{"compound": "thermal atomic layer deposition of Ni2Al3 from Ni(PF3)4 followed by Al(C2H5)3 on the Al-terminated Ni2Al3(10-11) surface", "system": "doses: 10 Pa for 2 s then 100 Pa for 10 s, with 5 s purges", "method": "a mean-field microkinetic model on optB88-vdW//rev-vdW-DF2 (worse than guessing on published processes)", "remark": "this model missed its lab check; the cycles deposit an excess of the co-reactant's metal, with solid Al4C3 favoured; the co-reactant alone keeps depositing its own metal; not yet steady", "net Al growth per cycle (300 °C) [atoms/nm²]": 190, "net Ni growth per cycle (300 °C) [atoms/nm²]": 0.00}